First-principles data

With r2SCAN+rVV10, we obtain for CdInO(OH)2F in Cm an incompressibility of 80 GPa.

Calculations on Co24GaN6Zn7 in No. 166 with DFT (r2SCAN) yield a D_calc of 8.40 g cm⁻³, an energy relative to competing phases of 70 meV atom⁻¹, a cohesive energy E_c of 4.09 eV per atom and a total density of states (TDOS) at E_F of 0.35 per eV per atom.

Calculations on CuMg4Zn12Be2AlTe20 in I-4 with DFT (r2SCAN) yield an incompressibility of 48 GPa.

Calculations on Sr5V3O12I in P63/m with DFT (r2SCAN) yield an E_f of -3.0 eV per atom.

With DFT (r2SCAN), we obtain for Co2ScSi2 in No. 139 a modulus of elasticity in shear of 105 GPa and a Young modulus of 263 GPa.

With DFT (r2SCAN), we obtain for C4Hf9N6 in No. 15 a magnetic moment per atom of 0.0 μB per atom.

Calculations on C3Hf2Mo in No. 194 with DFT (r2SCAN) yield a D_calc of 11.67 g cm⁻³, a cohesive energy E_c of 7.65 eV per atom and a total density of states (TDOS) at E_F of 0.018 per eV per atom.

With DFT (r2SCAN), we obtain for LiO3Ru in No. 15 a max. atomic moment of 1.44 Bohr magnetons, a μ_0M of 0.00 T and a FM stabilisation energy against the most favourable competing order of -132 meV per magnetic atom.